* O vacancy with one extra N atom near the interface between (001)-oriented bixbyite In2O3 and an amorphous Al2O3 overlayer, a-Al2O3 side of interface 1, d = 1.9 Å: HSE06 (remark: one site in one model) net spin moment, q = -1 0.00 μ_B, d_min of the N atom (bond to Al, q = -1) 1.777 Å, IAO charge of the N atom, charge state -1 -1.17 e
* Au on S's site in free-standing monolayer 2H-MoS2: HSE06 (remark: such sites, shapes and spins missed their lab check) total spin moment, charge state -1 2 μ_B, nearest-neighbor Au–Mo distance in charge state -1 2.75 Å, Q_B(Au) at q = -1 -0.21 e
* an O vacancy near the interface of amorphous La2O3 on amorphous HfO2, 3.5 Å into the amorphous La2O3 from interface 2, at a site bonded to 4 La: HSE06 (remark: one site in one model) net spin moment, q = +2 0.00 μ_B, shortest La-La distance across the vacancy in charge state +2 3.99 Å
* an extra In atom in hydrogenated amorphous silicon carbide (SiC:H) with 42% H, charge 0, mean over cells: r2SCAN (remark: the glass is a bond-switching model; charge or spin leaves the guest in some cells) net spin moment at the migration saddle point 1 μ_B, first-neighbor distance of In at the saddle point for migration 2.10 Å, strain energy of the amorphous host at the migration saddle point 3.79 eV
* interstitial O near the interface of amorphous HfO2 on amorphous InGaZn4O7, 1.9 Å into the amorphous HfO2 from interface 1, bonded to 2 Hf + 1 O at charge +2, bonded to 4 Hf at charge -2: HSE06 (remark: one site in one model) net spin moment, q = -2 0.00 μ_B, d_min of the O atom (bond to Hf, q = -2) 2.111 Å, IAO charge of the O atom, charge state -2 -0.81 e
* threefold-coordinated Ge with two O and one Ge neighbours and an unpaired dangling bond, near the GeO2/Ge(001) interface (model 2), a-GeO2 side of interface 1, d = 1.2 Å: HSE06 (remark: one site in one model) net spin moment, q = 0 1 μ_B, d_min of the Ge atom (bond to O, q = 0) 1.778 Å, IAO charge of the Ge atom, charge state 0 0.86 e, maximum on-site spin moment from Hirshfeld partitioning, on Ge, charge state 0 0.43 μ_B
* Pt-site Pd in free-standing 1T-PtSe2 single layer: HSE06 (remark: such sites, shapes and spins missed their lab check) total spin moment, charge state 0 0.0 μ_B, nearest-neighbor Pd–Se distance in charge state 0 2.50 Å, Q_B(Pd) at q = 0 0.27 e, total spin moment, charge state -1 1 μ_B, nearest-neighbor Pd–Se distance in charge state -1 2.49 Å, Q_B(Pd) at q = -1 0.29 e
* C dangling bond (backed by three C, a C on a Si site of the top layer) with N in place of the C near the interface of SiO2 on the polar faces of 4H-SiC (model 4), Si-face (0001) 4H-SiC under study at interface 1 with SiO2, defect depth 1.1 Å in the 4H-SiC: HSE06 (remark: one site in one model) net spin moment, q = -2 0.00 μ_B, d_min of the N atom (bond to C, q = -2) 1.533 Å, IAO charge of the N atom, charge state -2 -0.61 e